Computed values

Task: estimate the MS0 result for SrHfF6 (R-3m).
Answer: ΔE (vs. Fm-3m phase) 54.13 meV per atom

Task: estimate the AM05 result for Sr2AuSb (strontium gold antimonide) (Amm2, #38).
Answer: ΔE (vs. Fm-3m phase) 37.69 meV per atom

Task: estimate the PBEsol+SOC result for Ba2AuAs (barium gold arsenide) (R3m, #160) (remark: doubtful: it includes the strain energy of another functional's geometry).
Answer: ΔE (vs. Fm-3m phase) 113.4 meV per atom

Q: What does LDA give for Ni2GaAl (P4/mmm) (remark: doubtful: it includes the strain energy of another functional's geometry)?
A: The ΔE (vs. Fm-3m phase) is 1.30 meV per atom.

Q: What does HSE06 give for HfPd2Al intermetallic (P6_3/mmc, #194) (remark: doubtful: it includes the strain energy of another functional's geometry)?
A: The ΔE (vs. Fm-3m phase) is -7.85 meV per atom.

Task: estimate the HSE06 result for Ba2AuSb (barium gold antimonide) (P4/mmm, #123) (remark: doubtful: it includes the strain energy of another functional's geometry).
Answer: ΔE (vs. Fm-3m phase) 100.2 meV per atom

Q: What does WC give for ZrGe (Cmcm) (remark: doubtful: it includes the strain energy of another functional's geometry)?
A: The ΔE (vs. Fm-3m phase) is -72.19 meV per atom.

Task: estimate the WC result for Y2ZnAl intermetallic (Imm2, #44) (remark: doubtful: it includes the strain energy of another functional's geometry).
Answer: ΔE (vs. Fm-3m phase) 71.53 meV per atom

Q: What does EAM (force field) give for Mg2AuAg intermetallic (Fm-3m, #225) (initialized in the I4/mmm phase)?
A: The ΔE (vs. Fm-3m phase) is 0.00 meV per atom.